Q: What does r2SCAN+rVV10 give for a short-circuited SrRuO₃/PbTiO₃/SrRuO₃ (001) capacitor with a tetragonal P4mm film and SrO-terminated electrodes (17 cation planes thick, ending in TiO2, cubic perovskite SrRuO3 strained to fit the film, abrupt single-domain model, with Sn in place of all the outermost cations at its top interface, polarized away from the top interface, planes counted from the interface that the polarization points away from) (remark: not checked against measurements)?
A: The out-of-plane polar shift between the cation and anion sublattices at cation layer 13 is 0.21 Å, the out-of-plane polar shift between the cation and anion sublattices at cation layer 14 is 0.25 Å, the out-of-plane polar shift between the cation and anion sublattices at cation layer 15 is 0.20 Å, the out-of-plane polar shift between the cation and anion sublattices at cation layer 16 is 0.25 Å and the out-of-plane polar shift between the cation and anion sublattices at cation layer 17 is 0.16 Å.

Q: What does LAK on r2SCAN geometries give for an O atom (bonded to 1 In and 2 Ga; 2.52 Å from the defect) at an O vacancy (charge +2; the missing O was bonded to 2 In and 2 Ga; nearest metals In at 2.2 Å, Ga at 2.2 Å, Ga at 2.3 Å, In at 2.4 Å and In at 3.0 Å) in amorphous InGaZnO_x (In/Ga/Zn molar ratio 3/2/1) (remark: such values missed their lab check; a learned potential made the glass; includes a lasting rearrangement of the glass)?
A: The C_Q(¹⁷O) is 3.25 MHz.